Simulation summary

Q: What does HISS give for the S_O defect near the amorphous HfO2/1L WS2 interface (within a-HfO2, 0.7 Å beyond interface 1, first shell of 2 Hf) (remark: one site in one model; shallow levels aren't counted)?
A: The energetically favoured charge state with the Fermi level at the valence-band maximum of single-layer WS2 is 2 e and the net charge of the most stable defect state when the Fermi level is aligned with the CBM of the WS2 monolayer is 0.00 e.